Compound  Symmetry  Case  experiment  Functional  Remark  net magnetization [μB per atom]
NbMoSeTe3  P3m1, trigonal  -  -  optB86b-vdW  doubtful: a missing or small moment may come from starting with too little spin, or none  0.01
MnPd2PtO6  Cmmm, orthorhombic  -  -  r2SCAN meta-GGA  -  0.47
Mn2AlB2 MAB phase  Cmmm, orthorhombic  +3% (001) biaxial strain  -  DFT-LDA  -  0.18
ScFeO3  R-3c, rhombohedral  -  -  vdW-DF-cx  -  0.20
CrCuSi2Te6  R3  -  -  r2SCAN+D3(BJ)  -  0.20
MnAl2  P6/mmm  -  -  HSE06 hybrid DFT  not the ground state  1.25
BaVNiAs2  I-4m2  on the lattice of BaVNiP2  -  PBEsol+SOC  -  0.20
RuNO2F6  Cmmm, orthorhombic  pressure: 6 GPa  -  r2SCAN+D3(BJ)  -  0.30
TiCu3Al2  P4/mmm, tetragonal  -  -  WC  -  0.13
Sc2IrCo  Fm-3m, cubic  -  -  DFT (PBEsol)  -  0.06
Ni4Au  R-3m, rhombohedral  pressure: 4 GPa  -  MS1  -  0.62
Gd2Si2O7  C2/m  +0.75% biaxial strain in the (100) plane  -  r2SCAN meta-GGA  -  1.27
HfV2PtS8  C2/m  -  -  vdW-DF-cx  -  0.16
VHf2S3Se3  P3m1  -  -  DFT (PBEsol)  -  0.12
Y2TiIn2  Immm, orthorhombic  -  -  DFT-LDA  -  0.17
TiAg2  Cmmm, orthorhombic  keeping the TiRu2 lattice  -  DFT (PBEsol)  -  0.41
Heusler MnCo2Sb  Fm-3m, cubic  -  -  HSE06 hybrid DFT  -  1.52
FeGeF6  R-3, rhombohedral  -  -  MS-PBEl  -  0.50
NiPtF6  R-3, rhombohedral  -  saturation moment per atom 0.136 μB (LiSbF6 type, 4.2 K, magnetization vs 1/H)  DFT (PBEsol)  -  0.25
La2Co2O3S2  I4/mmm, tetragonal  -  -  optB88-vdW  not the ground state  0.59
MnCo2Ge  Fm-3m  -4.5% biaxial strain in the (001) plane  unstrained MnCo2Ge (Heusler, Fm-3m): saturation moment per atom 1.23 μB  r2SCAN+SOC  -  1.25
Rb2MnI4  I4/mmm, tetragonal  (001) plane strained biaxially by -2.25%, remaining dimensions unchanged  -  optB86b-vdW+U  -  0.00
EuCu2Sn2  C2/m, monoclinic  -  -  DFT (PBEsol)  -  1.36
FeIrCu2  P4mm  -  -  r2SCAN meta-GGA  not the ground state  0.80